Formula; Symmetry; Theory; Result
Sc2Rh5ZnB2; P4/mbm; r²SCAN; "distance between the nearest rhodium and boron atoms 2.17 Å; distance between the nearest rhodium and zinc atoms 2.60 Å; distance between the nearest scandium and boron atoms 2.60 Å"
Sr3Mn2PuO9; C2/m; r2SCAN+U; "distance between the nearest manganese and oxygen atoms 1.89 Å; distance between the nearest plutonium and oxygen atoms 2.04 Å; distance between the nearest strontium and oxygen atoms 2.64 Å"
Zr3Co2AuAl3; P-62m; r²SCAN; "distance between the nearest gold and aluminum atoms 2.60 Å; distance between the nearest cobalt and aluminum atoms 2.63 Å; distance between the nearest zirconium and cobalt atoms 2.77 Å"
InSn2Bi; Fm-3m; r2SCAN+rVV10; "distance between the nearest indium and tin atoms 3.30 Å; distance between the nearest tin and bismuth atoms 3.30 Å"
Mg2ZnGa5; Pbam; r²SCAN; "distance between the nearest zinc and gallium atoms 2.84 Å; distance between the nearest magnesium and gallium atoms 2.87 Å"
SrCu2Se2; I4/mmm; r²SCAN; "distance between the nearest copper and selenium atoms 2.50 Å; distance between the nearest strontium and selenium atoms 3.26 Å"
CaLa2VO6; R-3; r2SCAN+U; "distance between the nearest vanadium and oxygen atoms 1.94 Å; distance between the nearest calcium and oxygen atoms 2.27 Å; distance between the nearest lanthanum and oxygen atoms 2.38 Å"
Zr3Rh2PtZn3; P-62m; r²SCAN; "distance between the nearest platinum and zinc atoms 2.57 Å; distance between the nearest rhodium and zinc atoms 2.64 Å; distance between the nearest zirconium and rhodium atoms 2.78 Å"
Ni3CrSe2S2; Cmm2; r²SCAN; "distance between the nearest chromium and sulfur atoms 2.16 Å; distance between the nearest nickel and sulfur atoms 2.19 Å; distance between the nearest chromium and selenium atoms 2.30 Å"
CsRb2O; C2/c; r2SCAN+rVV10; "distance between the nearest rubidium and oxygen atoms 2.73 Å; distance between the nearest cesium and oxygen atoms 2.98 Å"
Rb2MgZnCl6; R-3m; r2SCAN+rVV10; "distance between the nearest zinc and chlorine atoms 2.43 Å; distance between the nearest magnesium and chlorine atoms 2.48 Å; distance between the nearest rubidium and chlorine atoms 3.50 Å"
Ba2Ag3AuGa4; P-4m2; r²SCAN; "distance between the nearest silver and gallium atoms 2.65 Å; distance between the nearest gold and gallium atoms 2.65 Å; distance between the nearest barium and silver atoms 3.54 Å"
Y2Pt2Zn15; R-3m; r²SCAN; "Zn–Zn nearest-neighbor distance 2.53 Å; distance between the nearest platinum and zinc atoms 2.66 Å; distance between the nearest yttrium and platinum atoms 2.91 Å"
CaLaSi3; Cmcm; r²SCAN; "Si–Si nearest-neighbor distance 2.32 Å; distance between the nearest calcium and silicon atoms 3.07 Å; distance between the nearest lanthanum and silicon atoms 3.23 Å"
La2PdAl7; I41md; r²SCAN; "distance between the nearest palladium and aluminum atoms 2.46 Å; Al–Al nearest-neighbor distance 2.57 Å; distance between the nearest lanthanum and aluminum atoms 3.23 Å"
MgCoSn4; P4/mmm; r²SCAN; "distance between the nearest cobalt and tin atoms 2.68 Å; distance between the nearest magnesium and tin atoms 3.08 Å"
Ba3In2(AsO4)4; P2_1/c; r²SCAN; "distance between the nearest arsenic and oxygen atoms 1.67 Å; distance between the nearest indium and oxygen atoms 2.15 Å; distance between the nearest barium and oxygen atoms 2.61 Å"
KMgCo2Cl8; P-1; r2SCAN+U+rVV10; "distance between the nearest cobalt and chlorine atoms 2.21 Å; distance between the nearest magnesium and chlorine atoms 2.48 Å; distance between the nearest potassium and chlorine atoms 3.44 Å"
ScTa2Ru5B2; Cmmm; r²SCAN; "distance between the nearest ruthenium and boron atoms 2.19 Å; distance between the nearest tantalum and ruthenium atoms 2.64 Å; distance between the nearest scandium and boron atoms 2.68 Å; distance between the nearest tantalum and boron atoms 2.71 Å"
CaRuP; P4/nmm; r²SCAN; "distance between the nearest ruthenium and phosphorus atoms 2.37 Å; distance between the nearest calcium and ruthenium atoms 3.02 Å"
ZnPt2AuO6; Cmmm; r²SCAN; "distance between the nearest gold and oxygen atoms 1.99 Å; distance between the nearest platinum and oxygen atoms 2.04 Å; distance between the nearest zinc and oxygen atoms 2.21 Å"
Ba3Pu4O12; Im-3; r²SCAN; "distance between the nearest plutonium and oxygen atoms 2.18 Å; distance between the nearest barium and oxygen atoms 2.85 Å"
CeNi4Cd; F-43m; r²SCAN; "Ni–Ni nearest-neighbor distance 2.45 Å; distance between the nearest nickel and cadmium atoms 2.90 Å; distance between the nearest cerium and nickel atoms 2.91 Å"
Sc4RhAl; F-43m; r²SCAN; "distance between the nearest scandium and rhodium atoms 2.62 Å; Al–Al nearest-neighbor distance 2.86 Å; distance between the nearest scandium and aluminum atoms 3.03 Å"